GeIn2Pd5 in Pbam, no. 55 | r²SCAN | Im ε_inter at ħω = 0.5 eV: 127 | Im ε_inter at ħω = 0.75 eV: 69 | Im ε_inter at ħω = 1 eV: 35 | Im ε_inter at ħω = 1.25 eV: 19 | Im ε_inter at ħω = 1.5 eV: 15 | Im ε_inter at ħω = 2 eV: 14
Ir5La2Zn5 in Pmmm, no. 47 | r²SCAN | DOS(EF): 0.57 per eV per atom
MnMoO6Sn in P42nm, no. 102 | r2SCAN+U | Bader partial charge averaged over Mn sites: 1.89 e | Bader partial charge averaged over Sn sites: 2.61 e | Bader partial charge averaged over Mo sites: 2.72 e | Bader partial charge averaged over O sites: -1.20 e
CoFeLi2O4 in C2/c, no. 15 | r2SCAN+U | shortest Co–O bond length: 1.95 Å | shortest Fe–O bond length: 2.01 Å | shortest Li–O bond length: 2.08 Å
Ra2MoF8 in C2/m | r2SCAN+U | n-type DOS effective mass: 25 m_e | effective DOS Nc (T = 300 K): 3.2e+21 cm^-3 | energy offset of the next same-spin conduction band: 2.86 eV | energy of the opposite-spin conduction band minimum above the CBM: 1.13 eV | mh*: 21 m_e | density of states effective mass of holes: 12 m_e
I4LiNaTl2 in P2/m, no. 10 | r2SCAN+rVV10 | shortest Li–I bond length: 3.08 Å | shortest Na–I bond length: 3.17 Å | shortest Tl–I bond length: 3.43 Å
BaBiMgF7 in P21/c | r2SCAN + spin-orbit coupling | spin splitting ΔEVB: 0.00 meV | valence-band spin-splitting coefficient α: 0.00 eV Å | magnitude of the conduction-band spin splitting: 0.00 meV | conduction-band spin-splitting constant α: 0.00 eV Å
CaVRh2 in P4/mmm | r²SCAN | magnetization: 0.14 T | Fermi-level spin polarization: -3 %
Ni9SbSi2 in P4/mmm, no. 123 | r²SCAN | shear modulus μ: 102 GPa | tensile modulus: 265 GPa | ν: 0.30 | density ρ: 8.79 g/cm3 | bulk modulus B: 219 GPa | universal elastic anisotropy index: 0.19
C8H8INO4S in P-1, no. 2 | r2SCAN+rVV10 | energy above hull (E_hull): 259 meV atom⁻¹ | cohesive energy (E_coh): 4.73 eV atom⁻¹ | density ρ: 2.22 g/cm3 | SOC-corrected formation energy: -0.330 eV atom⁻¹
N12P6SeZn4 in I-43m, no. 217 | r2SCAN shifted to the HSE06 gap | direct optical absorption onset E_onset at 10 μm⁻¹: 6.30 eV | α_direct at λ = 589 nm: 0.00 per μm | maximum theoretical PV efficiency for a 0.5-micrometer-thick absorber (direct absorption only): 0.0 %
TlNiVBr6 in C2 | r2SCAN+U+rVV10 | electron eff. mass (2° off the (100) normal): 6.5 m_e | me*[010]: 48 m_e
C9H8O2S in P21, no. 4 | r2SCAN+rVV10 | energy above hull (E_hull): 309 meV atom⁻¹ | cohesive energy (E_coh): 4.92 eV atom⁻¹ | density ρ: 1.49 g/cm3
Bi3OSe3 in P63/m, no. 176 | r2SCAN+rVV10 | shortest Bi–O bond length: 2.21 Å | shortest Bi–Se bond length: 2.89 Å
Br6CaCdSr in P-31c, no. 163 | HSE06 | calculated minimum direct band gap: 4.69 eV | calculated band gap with SOC: 4.59 eV
NaO4PbPd in C2/c, no. 15 | r²SCAN | volume per atom: 14.1 Å³/atom